Q: What does GGA-PBEsol give for tetragonal AlCu$_2$YGe (I4mm) (at p = 5 GPa)?
A: The density of states within about 0.2 eV of the Fermi level is 0.313 states/eV per atom.